Simulation summary

Formula, Method, Remark, Result
Pm-3m LaZn(100) on I-42d CdGeAs2(100), r2SCAN+rVV10, this method failed a lab check: work of separation, interfacial work of separation 2.96 J m-2
IrO2 (100)/BeTe (110), r2SCAN+rVV10, this method failed a lab check: work of separation, interfacial work of separation 1.90 J m-2
IrO2 (110)/SnO2 (100), r2SCAN+rVV10, this method failed a lab check: work of separation, interfacial work of separation 0.897 J m-2
cubic CuI (110)/CuBS2 (110), r2SCAN+rVV10, -, interfacial work of separation 0.176 J m-2; minimum interfacial distance 2.36 angstrom; interfacial dipole 0.491 eV
Ag2F (01-11)/La2O2Te (103), r2SCAN+rVV10, this method failed a lab check: work of separation, interfacial work of separation 1.21 J m-2
Li2O (111)/trigonal Pr2O3 (0001), r2SCAN+rVV10, -, interfacial work of separation 0.532 J m-2; minimum interfacial distance 1.97 angstrom; interfacial dipole -0.823 eV
Pt (111)/MgTiO3 (0001), r2SCAN+rVV10, this method failed a lab check: work of separation, interfacial work of separation 1.23 J m-2
CaO (100)/Ba3GeO (010), r2SCAN+rVV10, -, interfacial work of separation 0.600 J m-2; minimum interfacial distance 2.29 angstrom; interfacial dipole -0.201 eV